Computed values

- SrGeN₂ [P2₁2₁2₁]: an optimally tuned hybrid with spin-orbit coupling computed energy band gap 4.35 eV